{"compound": "monoclinic ZrO2", "space_group": "P2_1/c", "system": "Sc–Ti defect pair (Sc_Zr–Ti_Zr), charge 0, spin 1/2, about C1 symmetry, nucleus: O with 3 Zr at 2.04 to 2.18 Å, 2.9 Å from the atom with the most spin", "method": "r2SCAN on HSE06 geometries", "remark": "a lower, rearranged state exists; in a test radical the isotropic part was over 25% off the all-electron value", "Fermi contact hyperfine coupling a_iso of ¹⁷O [MHz]": -6.00, "¹⁷O dipolar hyperfine coupling T (A∥ = a_iso + 2T) [MHz]": -6.45}
{"compound": "o-HfO2", "space_group": "Pca2_1", "system": "Si–Si defect pair (Si_Hf–Si_Hf), charge +1, spin 1/2, about C1 symmetry, nucleus: O with 1 Si at 1.81 Å and 2 Hf at 2.32 to 2.65 Å, with the most spin", "method": "DD-PBE0 on HSE06 geometries", "remark": "a lower, rearranged state exists; the electron may be partly the host's own", "Fermi contact hyperfine coupling a_iso of ¹⁷O [MHz]": -46.4, "¹⁷O dipolar hyperfine coupling T (A∥ = a_iso + 2T) [MHz]": -112, "quadrupolar coupling constant χ of oxygen-17 [MHz]": -10.2, "N↑ − N↓ in the atom's Voronoi cell [electrons]": 0.705}
{"compound": "θ-Al2O3", "space_group": "C2/m", "system": "Mg–Mg defect pair (Mg_Al–Mg_Al), charge 0, spin 1, on the Al site with 6 O at a mean 1.93 Å and the Al site with 6 O at a mean 1.93 Å, about Ci symmetry, nucleus: O with 2 Al at 1.71 to 1.73 Å and 1 Mg at 1.96 Å, 2.85 Å from the atom with the most spin, mean of 2 alike", "method": "DD-PBE0 on HSE06 geometries", "Fermi contact hyperfine coupling a_iso of ¹⁷O [MHz]": -2.05, "¹⁷O dipolar hyperfine coupling T (A∥ = a_iso + 2T) [MHz]": -1.77, "quadrupolar coupling constant χ of oxygen-17 [MHz]": 3.10, "N↑ − N↓ in the atom's Voronoi cell [electrons]": 0.018}